{"compound": "interstitial La in H-free amorphous SiOC at 9% C", "system": "εF = Eg/2, referenced to the VBM", "method": "r²SCAN+rVV10 on r²SCAN geometries", "remark": "not checked against measurements; the glass is a bond-switching model", "most stable charge state [e]": 1}
{"compound": "tetragonal (P42/nmc) HfO2 with Al on 12.5% of the cation sites and compensating vacancies on 3.12% of the O sites, with the dopants filling adjacent cation planes in turn, normal to the polar phase's a axis", "system": "unstrained Hf28Al4O62 supercell", "method": "r²SCAN+rVV10", "remark": "the tetragonal cell is distorted, and is tetragonal only on average", "volume per cation site [Å³]": 32.49}
{"compound": "a-Ga-Zn-O (cation ratio Ga:Zn = 5:1)", "system": "O atom (bonded to 3 Ga at 1.85 to 1.99 Å) (the higher in coupling of 2 such), quenched sample no. 1, free of defects", "method": "HSE06 on r²SCAN geometries", "remark": "such values missed their lab check; a learned potential made the glass", "quadrupole coupling C_Q of ¹⁷O [MHz]": 6.00}
{"compound": "gas-phase reaction Nb((CH3)3CN)(N(CH3)2)3 → NbH((CH3)3CN)(N(CH3)2)2 + CH3NCH2", "method": "transition-state theory on r²SCAN-D4//PBE0-D3(BJ) with Lindemann falloff", "remark": "the same calculation in ωB97M-V missed its lab check on main-group rates; the saddle lies below the separated products", "log10 of the rate constant in s⁻¹ (300 °C, in 100 Pa of N2)": -3.5}
{"compound": "SiHI2 on NbSi2(10-12) with Si termination and an Br precoverage of 6.5 per nm²", "system": "supercell area of 1.53 nm²", "method": "optB88-vdW//rev-vdW-DF2", "remark": "the same calculation in rev-vdW-DF2 missed its lab check on clean surfaces; the surface itself rearranges; the layer rearranges into a higher form than its reference, and a lower one may exist; an adsorbed state may be short-lived", "change in adsorption energy from the clean surface (positive if weaker) [eV]": 1.11}
{"compound": "H-passivated Si(100)-2×1 with each dimer atom bonded to one H", "system": "butanal adsorbed, 1.18 nm² surface unit cell, gas-phase pressure of 10 Pa", "method": "transition-state theory on rev-vdW-DF2//r²SCAN+rVV10", "remark": "not checked against measurements", "log10 of the equilibrium fractional coverage by the intact molecule, ignoring reactions (250 °C)": -9.7}
{"compound": "Zn at the Σ5 (210)[001] symmetric tilt grain boundary in fcc Ir", "system": "1.21 solute atoms per nm²", "method": "DFT (r2SCAN)", "remark": "this method missed its lab check", "segregation energy from its most stable site in bulk Ir (negative if bound) (most stable site) [eV]": -0.37}
{"compound": "w-Ga0.75Sc0.25N:Lu with Lu at 8.33% of cation sites", "system": "no applied stress, one SQS realization with cell contents Ga32Sc12Lu4N48", "method": "r²SCAN+rVV10", "remark": "not checked against measurements", "electromechanical coupling kt² [%]": 11.7}
{"compound": "gas-phase reaction MnCl → Mn + Cl", "method": "a collision-limit estimate on r²SCAN-D4//PBE0-D3(BJ)", "remark": "not checked against measurements", "log10 of an upper bound on the high-pressure rate constant in s⁻¹ (200 °C)": -29.7, "log10 of an upper bound on the high-pressure rate constant in s⁻¹ (300 °C)": -22.0, "log10 of an upper bound on the high-pressure rate constant in s⁻¹ (400 °C)": -16.6}
{"compound": "Nb5N6", "space_group": "No. 193", "system": "r2SCAN-optimized geometry", "method": "LAK + Boltzmann transport with a constant mean free path", "remark": "the same calculation in r2SCAN missed its lab check; a component's sign depends on the scattering that is assumed", "ordinary weak-field Hall coefficient at 295 K (negative if electron-like) (field along a) [×10⁻¹⁰ m³/C]": -6.95, "ordinary weak-field Hall coefficient at 295 K (negative if electron-like) (field along c) [×10⁻¹⁰ m³/C]": 3.13, "ordinary weak-field Hall coefficient at 295 K (negative if electron-like) (averaged over directions) [×10⁻¹⁰ m³/C]": -3.59}
{"compound": "reaction Ru(cymene)(chd)* → Ru(chd)* + cymene* on Ru(0001) precovered with 10.1 H per nm²", "system": "1.59 nm² cell, chd: 1,3-cyclohexadiene, cymene: p-cymene", "method": "RPBE//rev-vdW-DF2", "remark": "the search may have missed a lower arrangement of the layer; the path may rise further; only an estimate, as no saddle converged; the reactant is unbound in this method, so this means little", "activation barrier from the adsorbed reactant [eV]": 0.99}
{"compound": "reaction MoH2Cp2(g) + 2 SiHCl3(g) + 2 H2(g) → MoSi2(s) + 2 CpH(g) + 6 HCl(g)", "method": "CCSD(T) with measured sublimation enthalpies and rev-vdW-DF2's formation energy of the solid", "reaction enthalpy at 298 K [eV]": 2.75}
{"compound": "w-GaN:Sc with Sc at 33.3% of cation sites", "system": "Ga32Sc16N48 SQS (one configuration), (0001) film strained biaxially by -2%, homogeneous +P to -P or reverse switching through the layered hexagonal structure", "method": "DFT (r2SCAN)", "remark": "not checked against measurements", "switching barrier [meV per formula unit]": 444.1, "energy of the reversed state relative to the start, with the dopants left in place [meV per formula unit]": 0.7}
{"compound": "isolated neutral As–Ba atom pair", "system": "lowest state identified, atoms colliding head-on, vs. initial relative kinetic energy", "method": "scalar-relativistic LDA", "remark": "not checked against measurements", "distance of closest approach (at 1 eV) [Å]": 2.025, "distance of closest approach (at 3 eV) [Å]": 1.929, "distance of closest approach (at 10 eV) [Å]": 1.736, "distance of closest approach (at 30 eV) [Å]": 1.492, "distance of closest approach (at 100 eV) [Å]": 1.193, "distance of closest approach (at 300 eV) [Å]": 0.921}
{"compound": "amorphous In-Ga-Zn-O (In:Ga:Zn = 1:2:1)", "system": "O atom (bonded to 1 In and 2 Ga; 3.50 Å from the defect) at an O vacancy (charge +2; the missing O was bonded to 1 In and 2 Ga; nearest metals Ga at 2.0 Å, In at 2.4 Å, Ga at 2.6 Å, Zn at 2.6 Å and In at 3.2 Å)", "method": "DFT (r2SCAN)", "remark": "such values missed their lab check; a learned potential made the glass; includes a lasting rearrangement of the glass", "quadrupole coupling C_Q of ¹⁷O [MHz]": 3.85, "field-gradient asymmetry η": 0.09}
{"compound": "w-Zn0.67Mg0.33O with 12.5% Y and 6.25% compensating vacancies on the cation sublattice", "system": "no applied stress, one SQS realization with cell contents Zn23Mg16Y6O48", "method": "DFT-LDA", "remark": "not checked against measurements", "electromechanical coupling kt² [%]": 14.1}